Formula	Symmetry	Theory	Result
BaMnS2	#63	r2SCAN+rVV10	largest atomic moment 3.98 μB; magnetisation 0.00 T; lead of parallel spins over the best other order -166 meV per magnetic atom
YbCoH3	#221	r²SCAN	volume 8.6 Å³ per atom